Simulation summary

With transition-state theory on rev-vdW-DF2//r²SCAN+rVV10, we obtain for dicarbonyl(cyclopentadienyl)(ethyl)ruthenium adsorbed on a full inhibitor layer of acetic acid (bound by AcOH + NH2* → C2H3O2* + NH3; 4.3 per nm²), less one molecule per cell, on a-Si3N4 surface bearing 4.3 NH2 groups and 4.3 NH groups per nm² (1.16 nm² surface unit cell, gas-phase pressure of 10 Pa) (remark: not checked against measurements; one patch of a glass that a learned potential made; the slab has a lower form; with estimated vibrations) a common logarithm of the fraction of sites occupied by the intact molecule at equilibrium at 250 °C, disregarding reactions of -7.9.